Calculated properties

With DFT-PBEsol, we obtain for a lone Rh adatom on an Pt-doped Rh(111) surface (1/4 of top-layer sites substituted) (remark: functionals disagree on its spin; the added element's arrangement is assumed) a d(ad–Rh), shortest, most stable site of 2.44 Å, a h_ad at the global-minimum site (zero at the clean surface's outermost atom) of 1.81 Å, a net Bader charge at the lowest-energy adsorption site of 0.06 e and a Hirshfeld spin moment (absolute value) of the adsorbed atom at its global-minimum adsorption site of 0.00 μB.